First-principles data

Q: What does v2-sregTM give for Sc4TeS (Imma)?
A: The density of states within about 0.4 eV of the Fermi level is 0.811 states/eV per atom.

Q: What does HISS give for the neutral H_i defect in ScCu8Sn3 (No. 156) (36-atom cell)?
A: The density of states within about 0.4 eV of the Fermi level is 0.248 states/eV per atom.

Q: What does DFT-PBEsol give for the Cu_Au defect (4-fold site) in La2PdAu3Ge4 (No. 21) (1 in 9)?
A: The substitution energy is 0.25 eV.

Q: What does vdW-DF-cx give for a neutral Cu vacancy in Mg2NiCu3 (R-3m) (24-atom cell)?
A: The density of states within about 0.4 eV of the Fermi level is 0.424 states/eV per atom.

Q: What does HSEsol give for a (10-11) slab of magnesium hafnate (No. 148) (4.4 Å film)?
A: The calculated smallest direct gap is 5.492 eV.

Q: What does DFT-PBEsol give for Sr2PdNiAs4 (No. 6)?
A: The calculated band gap is 0.00 eV.

Q: What does DFT-PBEsol give for Sc2Ni3Si (No. 194)?
A: The calculated band gap is 0.00 eV.

Q: What does DFT-r2SCAN give for SrHg2In2 (No. 139)?
A: The density of states within about 0.4 eV of the Fermi level is 0.378 states/eV per atom.

Task: estimate the DFT-r2SCAN result for Ca2MgO3 (P-3m1).
Answer: hole mass (harmonic mean over directions) 0.945 m_e

Q: What does DFT-HSE06 give for Ge substituting for P (next to 2 Al, 1 Ga and 1 P) in GaAlP2 (C2/m) (1 in 16) (remark: doubtful: it includes the strain energy of another functional's geometry)?
A: The substitution energy is 1.94 eV.

Task: estimate the DFT-PBEsol result for a (11-20) slab of BaPdNiGa (No. 160) (4.3 Å film) (remark: doubtful).
Answer: density of states within about 0.2 eV of the Fermi level 0.782 states/eV per atom

Task: estimate the optB86b-vdW result for a (100) slab of SrScHfPt2 (No. 119) (9.1 Å film) (remark: doubtful: it includes the strain energy of another functional's geometry).
Answer: surface energy 1.47 J/m2

Task: estimate the mBEEF result for Zn substituting for Al (3-fold site) in LaRhAl5 (P4/mmm) (1 in 20).
Answer: density of states within about 0.4 eV of the Fermi level 0.290 states/eV per atom

Task: estimate the DFT-PBEsol result for TiV2Ta3Ge3 (No. 38).
Answer: net magnetic moment 0.25 μB/atom

Task: estimate the DFT-r2SCAN result for Ge substituting for Si in Nb3Si2 (P4/mbm) (1 in 12).
Answer: lattice constant a 6.738 Å, lattice constant c 3.514 Å, mean distance from the doped site to its 9 nearest neighbours 2.662 Å and change in volume per atom 0.445 %

Task: estimate the DFT-HSE06 result for the neutral W_V defect in V6WO12 (No. 148) (38-atom cell, from the pure elements) (remark: doubtful: it includes the strain energy of another functional's geometry).
Answer: formation energy 3.09 eV